In2AlGaO6 [R3], neutral vacant Ga site (VGa), calculated in a cell of 40 atoms by DFT (PBE) => M_tot per cell 2.999 Bohr magnetons, largest atomic spin magnetic moment 0.377 Bohr magnetons
AgBiMo2O8 [I-4], vanadium dopant on a Mo site (site 1 of 2), 1 out of 4 by PW91 => M_tot per cell 1 Bohr magnetons, largest atomic spin magnetic moment 0.221 Bohr magnetons
Cd2Zn5O7 [R3m], neutral vacant Zn site (VZn) (site 3 of 5), calculated in a cell of 42 atoms by DFT (PBE) => M_tot per cell 1.917 Bohr magnetons, largest atomic spin magnetic moment 0.310 Bohr magnetons
Ge2Si [C2/m], Mn dopant on a Si site (MnSi) (next to 4 Ge), 12.5% Mn-doped by DFT (PBE) => M_tot per cell 3 Bohr magnetons, largest atomic spin magnetic moment 3.148 Bohr magnetons
trilithium hexafluoroferrate [P-31m], Ni dopant on a Li site (NiLi) (site 2 of 2), 1 out of 9 by optB88-vdW => M_tot per cell 16 Bohr magnetons, largest atomic spin magnetic moment 4.050 Bohr magnetons
Li5VP2O9 [I4/mcm], neutral Li-on-P antisite (Li_P), calculated in a cell of 34 atoms by DFT (PBE) => M_tot per cell 2 Bohr magnetons, largest atomic spin magnetic moment 0.680 Bohr magnetons
ordered Ga0.5Al1.5O3 [Cm], neutral vacant Al site (VAl) (site 1 of 3), calculated in a cell of 30 atoms by LAK => M_tot per cell 3 Bohr magnetons, largest atomic spin magnetic moment 0.730 Bohr magnetons
monoclinic GaAlO3, Ti dopant on a Ga site (TiGa), 25% Ti-doped by DFT (PBEsol) => M_tot per cell 0.969 Bohr magnetons, largest atomic spin magnetic moment 0.815 Bohr magnetons
Mg2GeSiN4 [Pc], O dopant on a N site (ON) (site 4 of 4), 1 out of 16 by DFT (PBEsol) => M_tot per cell 0.926 Bohr magnetons, largest atomic spin magnetic moment 0.257 Bohr magnetons
silver cobaltite [P63/mmc], Zn dopant on a Co site (ZnCo), 25% Zn-doped by DFT (PBE) (remark: doubtful) => M_tot per cell 0.176 Bohr magnetons, largest atomic spin magnetic moment 0.065 Bohr magnetons
Cs2AgYCl6 [Fm-3m], Sr substituting for Y, 1 in 4 by DFT (PBEsol) => M_tot per cell 0.998 Bohr magnetons, largest atomic spin magnetic moment 0.151 Bohr magnetons
boron subphosphide [R-3m], neutral vacant P site (VP), calculated in a cell of 28 atoms by DFT (PBEsol) => M_tot per cell 0.908 Bohr magnetons, largest atomic spin magnetic moment 0.219 Bohr magnetons
Mo2S3Te [P3m1], neutral Mo-on-Te antisite, 24-atom cell by rev-vdW-DF2 (remark: doubtful) => M_tot per cell 1.995 Bohr magnetons
ordered In0.5Ga0.5P [P3m1], Fe dopant on a Ga site (FeGa) (site 1 of 3), 1 out of 9 by DFT (PBEsol) (remark: doubtful: the moment doesn't fit the electron count, so bands are partly filled on this k-mesh) => M_tot per cell 4.093 Bohr magnetons, largest atomic spin magnetic moment 3.030 Bohr magnetons
ordered Ge0.5Si2.5N4 [I-4], neutral vacant Si site (VSi) (site 2 of 2), calculated in a cell of 28 atoms by DFT (r2SCAN) => M_tot per cell 4 Bohr magnetons, largest atomic spin magnetic moment 0.261 Bohr magnetons
CdZnSSe [P3m1], neutral vacant Cd site (VCd) (next to 3 S and 1 Se), calculated in a cell of 32 atoms by DFT (PBE) (remark: doubtful) => M_tot per cell 0.110 Bohr magnetons, largest atomic spin magnetic moment 0.018 Bohr magnetons